## tetragonal AgIn5Te8 (P-42m)
r2SCAN meta-GGA results
ordinary index of refraction n_o (E ⊥ c): 3.053
refractive index for light polarized along the c axis: 3.066

## monoclinic As2O3 (P2_1)
r2SCAN and r2SCAN+rVV10 results
refractive index for light polarized at θ = 11° from z and φ = 0° from x: 1.811
refractive index for light polarized along the b axis: 1.961
refractive index for light polarized at θ = 79° from z and φ = 180° from x: 1.998
experiment: As2O3 (phase not stated): refractive index = 1.755 (at 589 nm, cation coordination 3, mean if anisotropic)

## orthorhombic ordered Mg0.75Hg0.25O (Pmn2_1)
r2SCAN meta-GGA results
refractive index n_a (E ∥ a): 1.949
refractive index for light polarized along the b axis: 1.916
refractive index for light polarized along the c axis: 1.987

## BaSnGe3O9 (P-6c2)
r2SCAN meta-GGA results
ordinary index of refraction n_o (E ⊥ c): 1.743
refractive index for light polarized along the c axis: 1.738

## orthorhombic YAlSe3 (Ama2)
r2SCAN meta-GGA results
refractive index n_a (E ∥ a): 2.378
refractive index for light polarized along the b axis: 2.094
refractive index for light polarized along the c axis: 2.378

## 2H-MoSeS (P6_3mc)
r2SCAN meta-GGA results
ordinary index of refraction n_o (E ⊥ c): 3.930
refractive index for light polarized along the c axis: 2.522

## rhombohedral ZnSe (R3m)
r2SCAN meta-GGA results
ordinary index of refraction n_o (E ⊥ c): 2.508
refractive index for light polarized along the c axis: 2.525
experiment: ZnSe (F-43m): refractive index = 2.66 (wavelength given as 500-600 nm), refractive index = 2.61 (at 600 nm)

## orthorhombic NaZnSiO3(OH) (P2_12_12_1)
r2SCAN meta-GGA results
refractive index n_a (E ∥ a): 1.603
refractive index for light polarized along the b axis: 1.631
refractive index for light polarized along the c axis: 1.612

## hexagonal Sm3CuSiS7 (P6_3)
r2SCAN meta-GGA results
ordinary index of refraction n_o (E ⊥ c): 2.641
refractive index for light polarized along the c axis: 2.572

## rhombohedral ordered Ba0.5Sr0.5Te0.5Se0.5 (R3m)
r2SCAN meta-GGA results
ordinary index of refraction n_o (E ⊥ c): 2.270
refractive index for light polarized along the c axis: 2.267

## tetragonal CdMoTeO6 (P-42_1m)
r2SCAN and r2SCAN+rVV10 results
ordinary index of refraction n_o (E ⊥ c): 2.197
refractive index for light polarized along the c axis: 1.973

## orthorhombic Ba3Pb2(BO3)3Cl (C222_1)
r2SCAN meta-GGA results
refractive index n_a (E ∥ a): 1.897
refractive index for light polarized along the b axis: 1.891
refractive index for light polarized along the c axis: 1.876

## orthorhombic BaB4S7 (Pmn2_1)
r2SCAN meta-GGA results
refractive index n_a (E ∥ a): 2.427
refractive index for light polarized along the b axis: 2.423
refractive index for light polarized along the c axis: 2.458

## hexagonal NdP3O9·3H2O (P-6)
r2SCAN meta-GGA results
ordinary index of refraction n_o (E ⊥ c): 1.572
refractive index for light polarized along the c axis: 1.621

## InNbB2O6 (Pmn21)
r2SCAN meta-GGA results
refractive index n_a (E ∥ a): 2.010
refractive index for light polarized along the b axis: 1.995
refractive index for light polarized along the c axis: 1.961

## trigonal CaBPO5 (P3_121)
r2SCAN meta-GGA results
ordinary index of refraction n_o (E ⊥ c): 1.666
refractive index for light polarized along the c axis: 1.677

## triclinic Ca2Bi10O17 (P1)
r2SCAN and r2SCAN+rVV10 results
refractive index for light polarized at θ = 15° from z and φ = 151° from x: 2.204
refractive index for light polarized at θ = 75° from z and φ = −19° from x: 2.353
refractive index for light polarized at θ = 87° from z and φ = −109° from x: 2.409

## monoclinic ZnBeS2 (Cm)
r2SCAN meta-GGA results
refractive index for light polarized along the b axis: 2.274
refractive index for light polarized at θ = 88° from z and φ = 0° from x: 2.277
refractive index for light polarized at θ = 2° from z and φ = 180° from x: 2.302

## monoclinic BaAgAuGeS4 (C2)
r2SCAN meta-GGA results
refractive index for light polarized along the b axis: 2.384
refractive index for light polarized at θ = 46° from z and φ = 0° from x: 2.483
refractive index for light polarized at θ = 44° from z and φ = 180° from x: 2.616

## wurtzite ZnTe
r2SCAN meta-GGA results
ordinary index of refraction n_o (E ⊥ c): 2.754
refractive index for light polarized along the c axis: 2.784
experiment: ZnTe (cubic, point group -43m, F-43m): refractive index = 2.93 (single crystal, at 690 nm); ZnTe (zincblende, F-43m): refractive index = 2.72 (at 2870 nm)

## hexagonal RbSnIO6 (P6_322)
r2SCAN meta-GGA results
ordinary index of refraction n_o (E ⊥ c): 1.754
refractive index for light polarized along the c axis: 1.531

## Bi3InS6 (Cmc21)
r2SCAN meta-GGA results
refractive index n_a (E ∥ a): 3.383
refractive index for light polarized along the b axis: 3.294
refractive index for light polarized along the c axis: 3.363

## monoclinic Ga2Te3 (Cc)
r2SCAN and r2SCAN+rVV10 results
refractive index for light polarized along the b axis: 3.100
refractive index for light polarized at θ = 75° from z and φ = 0° from x: 3.109
refractive index for light polarized at θ = 15° from z and φ = 180° from x: 3.246

## monoclinic MgCd2Te3 (Cc)
r2SCAN meta-GGA results
refractive index for light polarized at θ = 84° from z and φ = 180° from x: 2.536
refractive index for light polarized along the b axis: 2.536
refractive index for light polarized at θ = 6° from z and φ = 0° from x: 2.540